Formula & Space group & Case & Method & Formation energy from the elements [eV/atom] & expt. \\
\hline
orthorhombic AlGaF$_{4}$ & Cmcm, No. 63 & - & r2SCAN & -3.07 & - \\
tetragonal PdY$_{2}$SrO$_{5}$ & P4/mbm, No. 127 & - & r2SCAN+rVV10 & -3.00 & - \\
monoclinic WBeCl$_{5}$ & C2/m, No. 12 & - & r2SCAN+U+rVV10 & -1.29 & - \\
NaCo2O4 & Fd-3m & - & r2SCAN & -1.34 & - \\
cubic europium(II) sulfate & F$\bar{4}$3m, No. 216 & - & r2SCAN & -2.10 & - \\
monoclinic ReVO$_{6}$ & Cm, No. 8 & - & r2SCAN+rVV10 & -1.97 & - \\
Na3Tl(PO4)2 & C2/m & - & r2SCAN & -2.17 & - \\
Fe3Br6Cl2 & P1 & - & r2SCAN & -0.78 & - \\
orthorhombic Fe$_{2}$ScSi$_{2}$ & Pbcm, No. 57 & spin polarisation off & r2SCAN & -0.43 & - \\
NH4FeS2 & C2/c & - & r2SCAN+rVV10 & -0.47 & - \\
BaPb2F6 & I4/mmm & - & PBE0 & -2.96 & - \\
tetragonal Fe$_{2}$Co$_{2}$Sr$_{2}$Ba$_{2}$O$_{9}$ & P4/mmm, No. 123 & - & r2SCAN & -2.17 & - \\
trigonal ZnCuScP$_{2}$ & P3m1, No. 156 & - & r2SCAN & -0.82 & - \\
cubic Rb$_{2}$PoF$_{6}$ & Fm$\bar{3}$m, No. 225 & - & PBE0 & -2.52 & - \\
trigonal La$_{2}$RbF$_{7}$ & P$\bar{3}$m1, No. 164 & - & r2SCAN+rVV10 & -4.17 & - \\
ScMnSb & P-62m & - & r2SCAN & -0.67 & - \\
triclinic Rb$_{2}$AsTe$_{3}$ & P$\bar{1}$, No. 2 & - & r2SCAN+rVV10 & -0.66 & - \\
Ag(AsF6)F & Imma & - & r2SCAN & -1.97 & - \\
orthorhombic potassium nickel phosphate & Pna2$_{1}$, No. 33 & - & r2SCAN+U & -2.18 & - \\
tetragonal ThBi$_{2}$O$_{4}$F$_{2}$ & I4/mmm, No. 139 & - & r2SCAN+rVV10 & -2.70 & - \\
orthorhombic Ni$_{3}$Ta & Cmcm, No. 63 & - & r2SCAN & -0.34 & - \\
Cs2SiTe3 & C2/m & - & r2SCAN & -0.86 & - \\
hexagonal Ni$_{4}$LaB & P6/mmm, No. 191 & - & r2SCAN & -0.38 & - \\
tetragonal potassium permanganate & I4$_{1}$/a, No. 88 & spin polarisation off & PBE & -1.55 & KMnO4 (Pnma): formation enthalpy -837.2 kJ/mol, or -1.446 eV/atom (298.15 K) \\